1. C2 Cd2 Co3 Ni3 [P4mm]: MACE-MPA-0 (machine-learned potential) elastic Debye temperature 415.5 K
2. PbGeSe2Te, sheet: rVV10 density of states within about 0.2 eV of the Fermi level 0.783 states/eV per atom
3. ZrNbC2 [R-3m]: PBEsol (remark: without LO-TO splitting) highest zone-center phonon frequency 681 cm⁻¹
4. Ag1 Mo1 [Cmmm]: PBEsol formation energy 0.5 eV per atom
5. Pb4 Se5 Sn1 [I4/mmm], +0.75% shear, axes [100] and [001]: PET-OMAD-S (machine-learned potential) energy relative to the unstrained cell 0.054 meV/atom, shear stress 0.078 GPa
6. Al1 B1 N2 [Pmm2]: rev-vdW-DF2 hole mass (harmonic mean over directions) 1.683 m_e
7. hexagonal molybdenum phosphide, (0001) in-plane biaxial strain of -0.75%: LDA density of states within about 0.2 eV of the Fermi level 0.361 states/eV per atom, mean Fermi velocity 6.632 10⁵ m/s, energy relative to the unstrained cell 2.117 meV/atom, mean in-plane stress, positive in tension -3.110 GPa
8. Bi1 La1 O6 Ti2 [P4/mmm], 12 GPa: LDA (VWN) density of states within about 0.2 eV of the Fermi level 0.548 states/eV per atom
9. ordered BaTi0.5Zr0.5O3 [P4/mmm]: PBEsol mean electron effective mass 0.59 electron masses
10. Sc5InN6 [Cmmm]: r2SCAN0 computed band gap 2.4 eV
11. Cu1 Ir2 [I4/mmm], keeping the Co2Cu lattice: PBEsol density of states within about 0.2 eV of the Fermi level 1.172 states/eV per atom, mean Fermi velocity 4.317 10⁵ m/s
12. Hg1 Mg2 S2 Se1 [P3m1]: LDA volume 24 Å³ per atom